Simulation summary

crystal, symmetry, system, method, remark, surface energy σ [J/m²]
half-Heusler YPdBi (100) surface, -, -, r²SCAN, -, 1.03
Mg4Ti5MoO16 (01-1) surface, "P1, triclinic", -, r²SCAN, may be polar, 1.22
Sc5Ge2 (11-3) surface, "C2/c, monoclinic", -, r²SCAN, -, 1.38
hemimorphite (Zn4Si2O7(OH)2·H2O), -, (110)-oriented surface, r²SCAN, -, 0.55
Sc2CoSi2 (20-1) surface, "C2/m, monoclinic", NSP calculation, GGA-PBEsol, -, 1.43
ordered Mg0.4Cd0.6Se (010) surface, "Cmc21, orthorhombic", -, r²SCAN, -, 0.39
PdPt31S32 (110) surface, "Immm, orthorhombic", -, r²SCAN, may be polar, 1.14
AuSbTe (101) surface, "C2/m, monoclinic", -, r2SCAN+rVV10, -, 0.32
KBiCu2S3, P-1, (1-10) surface, r2SCAN+rVV10, -, 0.46
DyCu4Al8 (100) surface, "I4/mmm, tetragonal", -, r²SCAN, -, 1.10
ordered Hf0.25Ti0.75 (10-11) surface, "P6/mmm, hexagonal", -, r2SCAN+rVV10, -, 2.32
Hf2ZnN (021) surface, "Cmcm, orthorhombic", -, r²SCAN, -, 2.16